PBE+D3(BJ) predicts that a sheet of CeOS (P3m1) (1 layer) has a cleavage energy of 0.5 J m-2.